Computed values

[ωB97M-V/SMD//B3LYP-D4] third transition state (TS3) on the pathway in which HF2⁻ attacks GeCl(OH)2-OGeH3 (a cluster representing GeO2) in water and cleaves its Ge–O bond, 3 further explicit waters, etchant at 1 mol/L, associative path; at this point: Ge-O breaks: Ge-O Wiberg bond order (bond to the leaving group) = 0.07, intrinsic atomic orbital charge on the central Ge = 1.66 e, intrinsic atomic orbital charge on the leaving O = -0.84 e